We ran r2SCAN+rVV10 on a restructured amorphous InGaZnO4 surface bearing OH groups following uptake of 6.9 HCl per nm² (1.16 nm² slab cell) (remark: a rebuilt layer, which a real surface needn't reach; one patch of a glass that a learned potential made) and found that its back-bond scission count per cell is 10. When hydrogen-occupied oxygen vacancy (one H) in a-In-Ga-Zn-O, metal atomic ratio In:Ga:Zn = 4:2:3 (q = -1, d(H–Ga) = 1.56 Å, d_min(H···O) = 2.94 Å) is calculated with r²SCAN (remark: a learned potential made the glass; this method's wavenumbers just missed their lab check), the highest harmonic wavenumber of H is 1878 cm^-1 and the Bader charge of H is -0.40 e. When the reaction SiH4(g) → SiH3* + H* (dissociative adsorption) at the two atoms of one dimer (bare Ge and bare Ge) on otherwise H-covered Si(001)-2×1 (2.36 nm² cell) is calculated with ωB97M-V//r2SCAN+rVV10 (remark: not checked against measurements), the adsorption energy before reaction, E(adsorbed) − E(separated) is -0.37 eV and the product energy referenced to the separated reactants is -1.92 eV. When an In atom (bonded to 5 O; 3.11 Å from the defect) at interstitial H (charge -1; as H on metal; nearest metals In at 1.9 Å, In at 2.0 Å, Ga at 2.8 Å, Ga at 3.0 Å and In at 3.1 Å) in amorphous oxide with a metal composition of In:Ga:Zn = 10:1:1 is calculated with LAK on r2SCAN geometries (remark: such values missed their lab check, which had only other elements; a learned potential made the glass; usually not the lowest form at this charge), the indium-115 quadrupolar coupling C_Q is 141 MHz. When the reaction GaMe3 → C3H8Ga* + H* (by C-H scission; GaMe3 = trimethylgallium) at a full inhibitor layer of aniline (bound by aniline → C6H6N* + ½ H2; 2.6 per nm²) on bare (110) face of molybdenum (in-plane cell area 1.54 nm²) is calculated with r2SCAN+rVV10 (remark: not checked against measurements; the inhibitors move aside, over an unknown barrier), the ETS relative to the separated reactants is 1.31 eV, the activation barrier from the adsorbed state is 2.02 eV, the increase in TS energy caused by the inhibitor, relative to the uninhibited surface, each at its best site is 2.81 eV and the ΔE, separated reactants → adsorbed products is -0.39 eV. When Sc_Hf in HfZrO4 (space group Pc) (ordered alloy, lowest-energy configuration for each charge state) is calculated with HSE (remark: not checked against measurements), the P_min (q = -1, EF at VBM), lowest principal value of the elastic dipole tensor Pij (P > 0 for expansion) is -1.3 eV, the middle eigenvalue of the elastic dipole tensor, charge state -1, EF at the valence band maximum (positive for lattice expansion) is 2.2 eV and the largest eigenvalue of the defect force-dipole tensor at charge -1, with the Fermi level at the valence band edge (positive when the defect expands the lattice) is 2.8 eV. We ran PBE0-D3(BJ) on r2SCAN+rVV10 geometries on the reaction Si-H + HF → Si-F + H2 of one molecule with one Si-H bond in Si44N62H26 model of a-SiN:H with 20% hydrogen content (cleavage of one 1.48 Å bond chosen for a low-lying transition state, the Si under attack having one H neighbor at 1.48 Å and three N at 1.69, 1.72 and 1.78 Å, the leaving H bonded to 1 Si) (remark: the glass is a bond-switching model) and found that its computed zone-centre energy gap of the cell prior to the molecule's arrival is 5.73 eV, its computed Γ-point band gap of the supercell in the pre-reaction complex is 5.88 eV, its computed Eg (Γ point, TS) is 5.82 eV and its computed band gap Eg of the simulation cell (Γ point, product) is 5.78 eV. When gaseous AlMe2(NH3)⁺ (singlet, cation of: amminedimethylaluminium) is calculated with ωB97X-D3(BJ), the net atomic charge of aluminum in the Hirshfeld scheme is 0.73 e, the sum of Hirshfeld atomic charges within each CH3 ligand is -0.08 e and the Hirshfeld partial charge of the ammonia ligand is 0.43 e. When O2 adsorbed on Rh(111) is calculated with detailed balance with unit sticking on optB88-vdW//rev-vdW-DF2 (remark: the same calculation in rev-vdW-DF2 missed its lab check on binding energies; some starts fell apart, so it may be short-lived), the log10 k_des (s⁻¹) at 200 °C is -1.3, the log10 k_des (s⁻¹) at 300 °C is 1.8 and the log10 k_des (s⁻¹) at 400 °C is 3.9. When an isolated pair of neutral Cs and Hg atoms (lowest electronic state found, spin-unrestricted) is calculated with scalar-relativistic MP2 (remark: unlike r2SCAN's), the number of excess majority-spin electrons at a distance of 0.7 Å is 1. When Fe on Si's site in Si2N2O (space group Cmc21) (charge -1, spin 5/2, about C1 symmetry, nucleus: Fe with 1 O at 1.82 Å and 3 N at 1.89 to 1.91 Å, part of the defect and with the most spin) is calculated with r2SCAN on HSE06 geometries, the ∫(ρ↑ − ρ↓) dV over the atom's Voronoi cell is 4.033 electrons. We ran HISS on Br_O in α-Al2O3 (total magnetization (μB): 1 for q = 0, 0 for q = -1) (remark: one charge is never the lowest (negative U); such values missed their lab check) and found that its vertical photoionisation energy for electron release from charge state -1 is 3.42 eV and its vertical emission energy for radiative hole capture at charge state -1 is 6.02 eV. We ran LAK on r2SCAN geometries on hexagonal ZnO (P63mc) with Hf substituting for 2.78% of the Zn atoms (1.2×10²¹ cm⁻³) (without spin-orbit coupling, periodic arrangement of neutral dopant atoms, undoped bulk r2SCAN cell dimensions) (remark: not checked against measurements) and found that its doping-induced valence band edge shift (aligned at the host cores) is -0.003 eV, its retained spectral weight at the valence band maximum (VBM) is 82 %, its fraction of the valence band edge state on hafnium is 0.1 %, its ΔE_CBM (doped minus undoped, host cores aligned) is -0.050 eV, its spectral weight retained by the conduction band edge is 99 % and its CBM weight on Hf is 1.6 %. When vacant O site in amorphous In–Ga–Zn oxide (In:Ga:Zn = 2:1:2) (sample #2, 161 atoms) is calculated with HISS + transition-state theory with r2SCAN prefactors (remark: a learned potential made the glass; not checked against measurements), the Ea of defect diffusion in charge state +2, 100–400 °C is 1.50 eV and the common logarithm of the pre-exponential diffusion constant D₀ in cm² s⁻¹, charge state +2, 100 to 400 °C is -1.8. We ran r²SCAN on Co on Hf's site in HfN (space group Fm-3m) (rich limits set by the pure elements or spontaneous vacancies, ignoring other compounds) (remark: not checked against measurements) and found that its solution energy of Co under Hf-rich conditions, relative to bulk Co is 2.29 eV and its solution energy of Co under N-rich conditions, relative to bulk Co is 1.40 eV. When the reaction H2 → H* + H* (dissociative adsorption) on bare Co(0001) (0.84 nm² cell) is calculated with rev-vdW-DF2//r2SCAN+rVV10 (remark: r2SCAN+rVV10 missed its lab check on barriers), the activation energy from the adsorbed state is 0.06 eV, the ETS relative to separated reactants is -0.21 eV and the reverse barrier is 0.77 eV. We ran r2SCAN+rVV10 on an O atom (in C6H21HfN3O4Ta; bonded to H and Ta; donating an H bond to O; one of 3 alike) of the adsorbed product of the step Ta-O-H* + Hf(NMe2)4 → Ta-O-Hf(NMe2)3* + HNMe2 (earlier: TaCl5 binds at O-H and loses Cl as HCl, then H2O replaces the grafted group's Cl with OH, releasing HCl (four times)) on α-cristobalite SiO2(101) surface with 4.9 single silanol groups per nm² (adsorbate coverage of 0.61 per nm²) (remark: the product may have lower forms) and found that its bond length d(O-H) is 0.97 Å, its bond length d(O-Ta) is 1.89 Å, its length of the hydrogen bond donated to oxygen, measured between H and the acceptor is 1.85 Å and its vertical distance above the highest heavy atom of the adsorbate-free surface is 1.2 Å. When Y3Zn11 (space group Immm) (r2SCAN structure, axes a < b < c) is calculated with HSE06 + Boltzmann transport with a constant mean free path (remark: not checked against measurements), the three-axis average of the transverse orbital MR at a field-mean free path product of 100 T nm is 3.4 %, the three-axis average of the transverse orbital MR at a field-mean free path product of 1000 T nm is 80 %, the longitudinal orbital MR (three-axis average, field × mean free path = 100 T nm) is 1.4 % and the longitudinal orbital MR (three-axis average, field × mean free path = 1000 T nm) is 25 %. When Mo_Mg in MgAl2O4 spinel is calculated with r2SCAN with HSE06 band edges, the most positive thermodynamically stable charge state is 4 e. We ran transition-state theory on optB88-vdW//r2SCAN+rVV10 on triisobutylaluminium adsorbed on bare (110) face of tungsten (A = 1.48 nm², P = 10 Pa) (remark: not checked against measurements) and found that its log10 of the equilibrium fractional coverage by the intact molecule at 250 °C, ignoring reactions is 0.0. When a Si dangling bond (back-bonded to two Ge and one Si) near the HfO2/SiO2/Si0.75Ge0.25(001) interface with Si0.75Ge0.25 strained to Si (0.6 Å into the Si0.75Ge0.25 from interface 4, the lower (001) face of Si0.75Ge0.25 against SiO2, total charge +1, reaction: Si-H + H in a bond of the channel → bare Si + H2) is calculated with HISS (remark: one path at one site in one model; an end point may not be fully relaxed; the path dips below its end; the same calculation in HSE06 missed its lab check), the reverse barrier is 0.23 eV and the ΔE_rxn is 0.65 eV. When the gas-phase reaction Si(nBu)(OMe)3 → SiH(OMe)3 + C4H8 (C4H8: 1-butene) is calculated with ωB97M(2)//PBE0-D3(BJ) (remark: not checked against measurements), the reaction enthalpy change, ΔH_rxn (298 K) is 128.7 kJ mol⁻¹. We ran HSE on P_S in rhombohedral MoS2 (substitutional site 3a, coordination number 3 with Mo ligands, mean bond length at the site 2.40 Å) (remark: not checked against measurements) and found that its most positive thermodynamically stable charge state is 0.00 e and its lowest value of q among the stable charge states is -1 e. We ran r2SCAN+rVV10 on the reaction Si-O + NH3 → Si-NH2 + H-O of one molecule with one Si-O bond in borophosphosilicate glass with three B and two P to 14 Si (modelled as Si28B6P4O75) (at one 1.63 Å bond picked for a low transition state, with the attacked Si bonded to 4 O, and the leaving O to 1 P and 1 Si at an angle of 151° to the bond, at the transition state) (remark: the glass is a bond-switching model) and found that its QTAIM charge of the attacked Si center is 3.24 e, its Bader charge of the leaving oxygen is -1.52 e, its Bader charge of the molecule-derived N is -1.49 e and its partial charge (Bader) on the transferred H is 0.57 e. When the gas-phase DEA reaction Mo(O)H2 + e⁻ → Mo(O)H + H⁻ is calculated with CCSD(T)//ωB97X-D3(BJ) (remark: not checked against measurements; some of this molecule's thresholds have a large triples correction), the thermochemical threshold Eth(0 K) is 2.25 eV. We ran rev-vdW-DF2 on the reaction RhCp(CO)2* → Rh(cyclo[CCHCHCHCH])(CO)2* + H* on Si-terminated MnP-type RhSi(011) (axes b < a < c) (remark: this method missed its lab check) and found that its ETS − EIS, with the adsorbed reactant as initial state is 1.40 eV and its ETS relative to the gas-phase reactant is -0.57 eV. When splitting of CH2CCCHCH2CHC* into co-products CCHCH2CHC* and CH2C* on the (111) face of iridium is calculated with rev-vdW-DF2 (remark: not checked against measurements), the surface reaction energy ΔE, each adsorbate in its own cell is -0.96 eV. We ran r²SCAN on Au_i in diamond (C) (lowest-energy state along the hop path) (remark: this method missed its lab check) and found that its P_min (q = -1, EF at VBM), lowest principal value of the elastic dipole tensor Pij (P > 0 for expansion) is 56.4 eV, its middle eigenvalue of the elastic dipole tensor, charge state -1, EF at the valence band maximum (positive for lattice expansion) is 64.7 eV and its largest eigenvalue of the defect force-dipole tensor at charge -1, with the Fermi level at the valence band edge (positive when the defect expands the lattice) is 100.2 eV. When gaseous W(CO)4(CNMe) (name: tetracarbonyl(methyl isocyanide)tungsten) is calculated with ωB97X-D3(BJ), the net atomic charge of tungsten in the Hirshfeld scheme is 0.12 e, the minimum Hirshfeld charge on a single CO ligand is -0.14 e, the maximum Hirshfeld partial charge among the CO ligands is -0.04 e and the Hirshfeld charge on the methyl isocyanide ligand is 0.18 e. We ran B3LYP-D4/C-PCM on the aqueous cleavage of the Si-N bond of Si(NHSiH3)2F-NHSiH3 (a cluster model of silicon nitride) by HO2⁻ (keeping its O-O bond) (explicit solvation by 3 further H2O, 1 mol dm⁻³ etchant, by an associative mechanism) (remark: this method missed its lab check; ωB97M-V's Si-N barriers are far below those from measured etch rates) and found that its rise in G at 25 °C evaluated between the same two points as the ωB97M-V barrier is 29.1 kJ mol⁻¹. We ran ωB97M-V/SMD//B3LYP-D4 with 12 explicit outer waters and a learned potential's vibrations on the aqueous conversion of [Mg(NH2OH)(H2O)5]²⁺ (octahedral, singlet, ligand bound by 1 O on N, protonated at amine N) to [Mg(NH2OH)(H2O)5]²⁺ (octahedral, singlet, ligand bound by 1 amine N, protonated at O on N) (ligand, in any protonation state: hydroxylamine) (remark: not checked against measurements; unsure by about 10 kJ/mol) and found that its ΔG°(25 °C) is 4.0 kJ mol⁻¹. We ran PBEsol ΔSCF on r2SCAN+rVV10 geometries on a Ga atom (in C2H5Ga; bonded to C, and to 2 Ru and 2 Al of the surface) of reacted GaEt3 (split into C2H5Ga (on Al and Ru) and 2 × C2H5 (on Ru)) on bare RuAl(110) (coverage 1.00 per nm²) (remark: its lab check passed, but had no case like this; its calibration, in a metal, may not carry over; other products may be lower) and found that its Ga 2p3/2 core-level binding energy relative to EF (calibrated against one experimental peak) is 1115.98 eV.